Computed values

Crystal; Symmetry; Functional; Result; observed
rubidium iron tetrafluoride; I4_1/a; r2SCAN+U; "ρ 3.40 g cm⁻³; formation energy with respect to competing phases 85 meV per atom"; -
3R-molybdenum(IV) telluride; -; r2SCAN+D4; computed VBM–CBM gap 0.96 eV; MoTe2 (2H): band gap = 1.0 eV (indirect)
BeSiP2; I-42d; HSE06 hybrid DFT; computed smallest valence-to-conduction band separation at the same k-point 1.87 eV; -
Sn4LiK2Cs; Cmcm; r2SCAN meta-GGA; magnetic moment per atom 0.00 Bohr magnetons per atom; -